Calculated properties

Formula & Space group & System & Method & Result \\
\hline
La4Zn2O & I4/mmm, No. 139 & - & r2SCAN & ρ(300 K) for 8 nm × 8 nm wire (r2SCAN, SOC-corrected where applicable) 82.5 μΩ-cm; Drude momentum relaxation time of electrons at room temperature in r2SCAN, with any spin-orbit coupling correction included 15.9 fs; Ziman resistivity ρe-ph at T = 77 K (r²SCAN plus SOC correction, if any) 10.46 μΩ-cm; r²SCAN intraband plasma frequency with spin-orbit coupling correction, if any 2.42 eV; (1/ρ)(dρ/dT) of the phonon-limited resistivity at room temperature in r2SCAN with any SOC correction 0.349 % per K; resistivity along the most resistive direction divided by that along the least resistive (r²SCAN, any spin-orbit correction included) 1.12 \\
Sr2BeAl & R3m, No. 160 & spin-orbit: if heavy & r2SCAN & ρ(300 K) for 8 nm × 8 nm wire (r2SCAN, SOC-corrected where applicable) 44.3 μΩ-cm \\
KCu4S3 & P4/mmm & spin-orbit: if heavy & r2SCAN & ρ(300 K) for 8 nm × 8 nm wire (r2SCAN, SOC-corrected where applicable) 80.6 μΩ-cm \\
ScO & Pmmn & - & r2SCAN & ρ(300 K) for 8 nm × 8 nm wire (r2SCAN, SOC-corrected where applicable) 48.7 μΩ-cm; Drude momentum relaxation time of electrons at room temperature in r2SCAN, with any spin-orbit coupling correction included 22.5 fs; Ziman resistivity ρe-ph at T = 77 K (r²SCAN plus SOC correction, if any) 2.90 μΩ-cm; r²SCAN intraband plasma frequency with spin-orbit coupling correction, if any 2.30 eV; phonon-limited TCR at room temperature 0.442 % per K; resistivity along the most resistive direction divided by that along the least resistive (r²SCAN, any spin-orbit correction included) 3.83 \\
RhPdBeAl5 & P-6m2, No. 187 & spin-orbit: if heavy & r2SCAN & ρ(300 K) for 8 nm × 8 nm wire (r2SCAN, SOC-corrected where applicable) 41.5 μΩ-cm \\
GeSbTe3 & R3m, No. 160 & - & the Boltzmann equation for a metal (on r²SCAN's electron-phonon coupling, with PBEsol's spin-orbit correction) & ρ(300 K) for 8 nm × 8 nm wire (r2SCAN, SOC-corrected where applicable) 68.8 μΩ-cm; Drude momentum relaxation time of electrons at room temperature in r2SCAN, with any spin-orbit coupling correction included 6.7 fs; maximum-to-minimum directional resistivity ratio 2.40; phonon-limited resistivity along the most conductive direction at room temperature 48.21 μΩ-cm \\
Ti4AlC3 & P63/mmc, No. 194 & spin-orbit: if heavy & r2SCAN & ρ(300 K) for 8 nm × 8 nm wire (r2SCAN, SOC-corrected where applicable) 29.0 μΩ-cm \\
Mg2TiAlB8 & Pmmm, No. 47 & spin-orbit: if heavy & r2SCAN & ρ(300 K) for 8 nm × 8 nm wire (r2SCAN, SOC-corrected where applicable) 34.9 μΩ-cm \\